DFT results

When a Ga atom (bonded to 4 O; 3.70 Å from the defect) at interstitial H (charge +1; as a hydroxyl; nearest metals In at 2.4 Å, In at 2.6 Å, Ga at 2.9 Å, In at 3.0 Å and Ga at 3.1 Å) in am-InGaZnO4 is calculated with HSE06 on r2SCAN geometries (remark: such values missed their lab check; a learned potential made the glass), the ⁷¹Ga QCC (C_Q) is -12.5 MHz.